Computed values

| formula | space group | system | theory | remark | result |
|---|---|---|---|---|---|
| rhenium (Re) | No. 194 | substitutional Cd atom (CdRe) | r²SCAN | not checked against measurements | solution energy of Cd relative to bulk Cd 2.00 eV |
| tantalum disilicide (TaSi₂) | No. 180 | substitutional Sn on the Ta site (SnTa), rich limits from the elemental reference phases or the onset of spontaneous vacancy formation, neglecting secondary compound phases | RPBE on r2SCAN geometries | not checked against measurements | defect formation energy of dissolved Sn, Ta-rich chemical potentials, bulk Sn reference 5.33 eV; defect formation energy of dissolved Sn, Si-rich chemical potentials, bulk Sn reference 3.99 eV |